First-principles data

[DFT-r2SCAN] WSi2 (I4/mmm), Co diffusion by exchange with a vacancy, occupying the W lattice site, associated with a missing W atom: Bader charge of Co (at the transition state) = -0.38 e, magnetic moment of Co (at the transition state) = 0.04 μB, relaxation volume (at the transition state) = 5.1 Å³, shortest Co-Si distance (at the transition state) = 2.33 Å, shortest Co-W distance (at the transition state) = 2.89 Å